Calculated properties

HfTiSi2 (Cmmm); optB86b-vdW; formation enthalpy -0.48 eV atom⁻¹
orthorhombic Ca3La3Sn2 (#47); PET-MAD-S 1.6 (machine-learned potential); B0 38 GPa
AlWMo2 (P2/m), +0.8% biaxial strain in the (100) plane; SCAN; density of states within about 0.2 eV of the Fermi energy 0.629 states/eV per atom; average Fermi velocity 4.429 10⁵ m/s
rhombohedral GeSc2TiO6 (#146), +2% biaxial strain in the (0001) plane; r²SCAN (remark: doubtful); mh* (harmonic average over directions) 5.309 m_0
hexagonal MoWP2Cl2 (#187), on the lattice of MoWP2Br2; rVV10; density of states within about 0.2 eV of the Fermi energy 0.980 states/eV per atom
CdGeNSb (P3m1), on the lattice of CdTiNSb; GGA-PBE (remark: without LO-TO splitting); highest optical phonon frequency at Γ 636 cm⁻¹
RbFe2TaO6 (Imm2); r²SCAN; maximum local spin moment 3.980 μB
hexagonal VMoSe4 (#187), on the lattice of TaMoSe4; rev-vdW-DF2; net magnetization 0.15 μ_B/atom